Calculated properties

SnGeSiN4 in P21/m, (010) surface, 4.7 Å film by PET-OMat-S (machine-learned potential) -> surface energy 1.86 J/m2
TiBi2AlO6 in R-3, (11-20) surface, 11.1 Å film by PBEsol -> mean distance to the nearest neighbour 1.936 Å, distance between the film's outermost nuclei 10.62 Å, shortest distance between two atoms 1.750 Å
brookite TiO2(010) slab in #61, 9.3 Å film by PBE -> electron affinity 5.29 eV; vs experimental value: TiO2 (rutile, P42/mnm): electron affinity = 4 eV (single crystal, derived from Au barrier height, assuming effective mass 9 m0, Au Schottky barrier)
tetragonal AlPS4 in #82, neutral Al-on-P antisite, 30-atom cell, from the pure elements by PBEsol -> defect formation energy 0.78 eV
orthorhombic Li3PSe2S2 in #42 by PBE+D3(BJ) -> hole mass (harmonic mean over directions) 0.957 m_e, energy of mixing from Li3PS4 and Li3PSe4 in the I-42m structure 4.207 meV/atom
orthorhombic TiNbSi4(010) slab in #38, 3.5 Å film by PBEsol -> mean distance to the nearest neighbour 2.466 Å, distance between the film's outermost nuclei 3.166 Å, shortest distance between two atoms 2.370 Å
AlOF in Pmmn, sheet, 3 layers by r²SCAN+D4 -> ionization energy 8.39 eV
monoclinic Cd3SeTe2 in #8, Bi dopant on a Se site, 1 in 5 by HSE06 (remark: doubtful) -> net spin moment of the cell 1 μB
O3-NaRhO2 in R-3m, neutral H interstitial, 28-atom cell by PBEsol -> net spin moment of the cell 1 μB, largest spin moment on one atom 0.559 μB
tetragonal AgCuIn4 in #97, Pt dopant on an Ag site, 1 in 4 by PBE -> substitution energy -1.25 eV
hexagonal GaBNAs in #187 by PBE+D3(BJ) -> volume 15.8 Å³/atom
Mg6S3SeTe2 in Pmm2, neutral Mg vacancy (site 2 of 6), 24-atom cell by PBEsol -> mean outward shift of the defect site's first shell of neighbours -0.034 Å, largest shift of a host atom 0.236 Å